- La1 Rh6 Sb3 Si1 (P-6m2): DFT-r2SCAN occupation n_5d per La atom 2.3, occupied La 5d band center relative to the Fermi level -3.26 eV, occupation n_4f per La atom 0.2, occupied La 4f band center relative to the Fermi level -2.08 eV, occupation n_4d per Rh atom 8.4, occupied Rh 4d band center relative to the Fermi level -2.82 eV
- Ca2 I1 N2 (C2/c): DFT-r2SCAN occupation n_2p per N atom 4.0, band center ε_2p − E_VBM of occupied N states -4.61 eV, occupation n_5p per I atom 5.7, band center ε_5p − E_VBM of occupied I states -4.28 eV